Computed values

According to r²SCAN, tetragonal CsLaGe2O6 (P4/mmm) (lattice fixed to that of CsLaSn2O6) has a nearest-neighbor distance averaged over all atoms of 2.210 Å and an average Ge-site bond length (6 nearest neighbors) of 2.074 Å.

At the GGA-PBEsol level, tetragonal Ti2CoPt2CuAl2 (P-4m2) (+3% shear, axes [001] and [100]) (remark: not the ground state) shows a nearest-neighbor distance averaged over all atoms of 2.575 Å, a minimum first-shell coordination distance d_min of Pt of 2.586 Å and a largest Pt–ligand distance in the first coordination shell of 2.666 Å.

At the GGA-PBEsol level, tetragonal Ba2FePbF6 (P4/mmm) (lattice fixed to that of Ba2FePbO6) shows a nearest-neighbor distance averaged over all atoms of 2.138 Å and a F-site bond distance averaged over the first neighbor shell of 2.027 Å.

At the GGA-PBEsol level, CoFe7 (Fm-3m) (on the lattice of CoCu7) shows a nearest-neighbor distance averaged over all atoms of 2.510 Å and an average Fe-site bond length (12 nearest neighbors) of 2.510 Å.

At the HSE level, triclinic Zn3PbHg2S6 (P1) (lattice fixed to that of Zn3CdHg2S6) shows a nearest-neighbor distance averaged over all atoms of 2.376 Å and an average Pb-site bond length (4 nearest neighbors) of 2.786 Å.

At the r²SCAN level, tetragonal Nb5Se4 (I4/m) (uniaxially strained by +1.5% along [100], zero transverse strain) shows a nearest-neighbor distance averaged over all atoms of 2.653 Å, a minimum first-shell coordination distance d_min of Nb of 2.615 Å and a largest Nb–ligand distance in the first coordination shell of 2.902 Å.

According to HSE06+D3, monoclinic C5H5ClIN (P21/m) (uniaxially strained by -2.25% along [001], zero transverse strain) has a nearest-neighbor distance averaged over all atoms of 1.241 Å, a minimum first-shell coordination distance d_min of N of 1.046 Å and a largest N–ligand distance in the first coordination shell of 1.046 Å.

At the HSE level, triclinic CaGe2O5 (-2.25% biaxial strain parallel to (001), zero out-of-plane strain) shows a nearest-neighbor distance averaged over all atoms of 1.819 Å, a minimum first-shell coordination distance d_min of O of 1.729 Å and a largest O–ligand distance in the first coordination shell of 1.934 Å.